First-principles data

Formula & Case & Method & Remark & top of the occupied states relative to that of the polar orthorhombic Pca2_1 film, anion-aligned [eV] & Anion-aligned conduction band edge, with the polar Pca21 film's conduction band edge as zero [eV] \\
\hline
HfO$_{2}$ with the monoclinic P21/c structure, Ca acceptors on 3.12% of the cation sublattice, O-site vacancies (1.56%) providing charge compensation & clamped to the polar phase's (111) plane at -2% biaxial strain, in its own lowest orientation, one quasi-random Hf31CaO63 cell & HSE06 on r2SCAN+rVV10 geometries & not checked against measurements; the monoclinic phase is strongly distorted & 0.02 & 0.25 \\
tetragonal (P42/nmc) Hf0.5Zr0.5O2 with Ga on 6.25% of the cation sites and compensating vacancies on 1.56% of the O sites & clamped to the polar phase's (111) plane at -1% biaxial strain, in its own lowest orientation, one quasi-random Hf15Zr15Ga2O63 cell & HSE06 on r2SCAN+rVV10 geometries & not checked against measurements; the tetragonal cell is distorted, and is tetragonal only on average & -0.13 & 0.43 \\
Ge:ZrO$_{2}$ in the antipolar Pbca phase, 6.25 cation% Ge & clamped to the polar phase's (111) plane at -2% biaxial strain, in its own lowest orientation, one quasi-random Zr30Ge2O64 cell & HSE06 on r2SCAN+rVV10 geometries & not checked against measurements & 0.09 & -0.30 \\
monoclinic (P21/c) ZrO2 with Ba on 3.12% of the cation sites and compensating vacancies on 1.56% of the O sites & clamped to the polar phase's (001) plane at -2% biaxial strain, in its own lowest orientation, one quasi-random Zr31BaO63 cell & HSE06 on r2SCAN+rVV10 geometries & not checked against measurements & -0.09 & -0.13 \\
Hf$_{0.5}$Zr$_{0.5}$O$_{2}$ with the monoclinic P21/c structure, Mg acceptors on 3.12% of the cation sublattice, O-site vacancies (1.56%) providing charge compensation & clamped to the polar phase's (111) plane at 0% biaxial strain, in its own lowest orientation, one quasi-random Zr16Hf15MgO63 cell & HSE06 on r2SCAN+rVV10 geometries & not checked against measurements; the monoclinic phase is strongly distorted & -0.11 & 0.13 \\
tetragonal (P42/nmc) HfO2 with Ti on 6.25% of the cation sites & clamped to the polar phase's (001) plane at -1% biaxial strain, in its own lowest orientation, one quasi-random Hf30Ti2O64 cell & HSE06 on r2SCAN+rVV10 geometries & not checked against measurements; the tetragonal cell is distorted, and is tetragonal only on average & -0.13 & 0.18 \\
antipolar orthorhombic (Pbca) ZrO2 with Sr on 3.12% of the cation sites and compensating vacancies on 1.56% of the O sites & clamped to the polar phase's (111) plane at +2% biaxial strain, in its own lowest orientation, one quasi-random Zr31SrO63 cell & HSE06 on r2SCAN+rVV10 geometries & not checked against measurements & -0.05 & 0.14 \\
Si:HfO$_{2}$ in the antipolar Pbca phase, 6.25 cation% Si & clamped to the polar phase's (111) plane at -2% biaxial strain, in its own lowest orientation, one quasi-random Hf30Si2O64 cell & HSE06 on r2SCAN+rVV10 geometries & not checked against measurements & 0.19 & -0.32 \\
tetragonal (P42/nmc) Hf$_{0.5}$Zr$_{0.5}$O$_{2}$ doped with 6.25 at.% Ce (cation basis) & clamped to the polar phase's (001) plane at 0% biaxial strain, in its own lowest orientation, one quasi-random Hf15Zr15Ce2O64 cell & HSE06 on r2SCAN+rVV10 geometries & not checked against measurements & -0.19 & 0.06 \\
tetragonal (P42/nmc) Hf$_{0.5}$Zr$_{0.5}$O$_{2}$:Sc with Sc at a cation-site fraction of 6.25% and compensating V_O at an O-site fraction of 1.56% & clamped to the polar phase's (001) plane at -2% biaxial strain, in its own lowest orientation, one quasi-random Hf15Zr15Sc2O63 cell & HSE06 on r2SCAN+rVV10 geometries & not checked against measurements & -0.07 & 0.54 \\
HfO$_{2}$ (polar orthorhombic Pca2₁) doped with Al on 6.25% of the cation sublattice and charge-balanced by vacancies on 1.56% of O sites & clamped to the polar phase's (111) plane at -1% biaxial strain, in its own lowest orientation, one quasi-random Hf30Al2O63 cell & HSE06 on r2SCAN+rVV10 geometries & not checked against measurements & 0.00 & 0.00 \\
ZrO$_{2}$ (polar orthorhombic Pca2₁) doped with Sc on 6.25% of the cation sublattice and charge-balanced by vacancies on 1.56% of O sites & clamped to the polar phase's (111) plane at 0% biaxial strain, in its own lowest orientation, one quasi-random Zr30Sc2O63 cell & HSE06 on r2SCAN+rVV10 geometries & not checked against measurements & 0.00 & 0.00 \\